[r2SCAN] W10Ge10Si9(100) [C2/m, #12]: surface formation energy = 1.1 J/m²
[r²SCAN+rVV10] HfTe(103) [I41md, #109]: surface formation energy = 1.4 J/m²
[r2SCAN] Cs12TiSn3Te12 [P1], (101) surface: surface formation energy = 0.2 J/m²
[optB86b-vdW] Hf3Bi2 [I4/mmm], (001) surface: surface formation energy = 0.4 J/m²
[r2SCAN] VAl2Ge(213) [I4/mmm, #139]: surface formation energy = 1.3 J/m²
[r²SCAN+rVV10] TaNbO5(012) [Pmc21, #26]: surface formation energy = 1.0 J/m²
[r2SCAN] Rh3In6Te(331) [Fmm2, #42]: surface formation energy = 1.0 J/m²
[r2SCAN] CaRh3As2(40-1) [C2/m, #12]: surface formation energy = 1.4 J/m²
[r2SCAN] YCo2P2(102) [I4/mmm, #139]: surface formation energy = 1.6 J/m²
[r2SCAN] SrAlGeH(01-12) [P3m1, #156] (remark: may be polar): surface formation energy = 0.9 J/m²
[r2SCAN] InGa3Se5(010) [P1, #1] (remark: may be polar): surface formation energy = 0.3 J/m²
[r2SCAN] YHf2Au7(112) [P4/mmm, #123]: surface formation energy = 1.3 J/m²
[r²SCAN+U] Al3VO6(11-23) [R32, #155] (remark: may be polar): surface formation energy = 1.9 J/m²
[r2SCAN] Sr8InSn7O24 [P-1], (001) surface: surface formation energy = 1.2 J/m²
[r2SCAN] SrHfO3 [Pnma], (121) surface: surface formation energy = 1.4 J/m²
[r2SCAN] RbSr3Cu11FeO16 [Cm], (20-3) surface (remark: may be polar): surface formation energy = 0.7 J/m²
[PBEsol] Zr3O3N2(010) [P-1, #2]: surface formation energy = 1.2 J/m²
[r²SCAN+rVV10] Pr3NiTe(20-1) [P21/m, #11], without spin polarization: surface formation energy = 0.9 J/m²
[r²SCAN+rVV10] HfNiGe(100) [F-43m, #216], without spin polarization: surface formation energy = 2.5 J/m²
[r2SCAN] Nd2Hf2O7 pyrochlore(110): surface formation energy = 1.5 J/m²
[LDA] AgBi2Te4(0001) [R-3m, #166]: surface formation energy = 0.2 J/m²
[r²SCAN+rVV10] InCl(310) [I-42m, #121]: surface formation energy = 0.3 J/m²
[r2SCAN] SmScO3(100) [Pnma, #62]: surface formation energy = 1.5 J/m²
[r²SCAN+rVV10] Li7BiS2(100) [C2/m, #12]: surface formation energy = 0.5 J/m²
[r2SCAN] ZnWN2(0001) [P63/mmc, #194] (remark: may be polar): surface formation energy = 2.1 J/m²
[r²SCAN+rVV10] TlBaBiTeO6(100) [P4/nmm, #129] (remark: perhaps lowered by a distortion): surface formation energy = 0.8 J/m²
[r2SCAN] Ga4BN5(201) [P-4m2, #115] (remark: may be polar): surface formation energy = 1.9 J/m²
[r2SCAN] Ca2PaN3 [C2/c], (131) surface: surface formation energy = 0.9 J/m²
[r2SCAN] Be4Sb2Te3(001) [P-4m2, #115]: surface formation energy = 0.6 J/m²
[r²SCAN+rVV10] ZrRuTe(110) [F-43m, #216]: surface formation energy = 1.6 J/m²
[r2SCAN] CuMnS2(001) [C2/m, #12]: surface formation energy = 0.6 J/m²
[PBEsol] Zr2Ta3Hg2C4(0001) [P-3m1, #164]: surface formation energy = 0.9 J/m²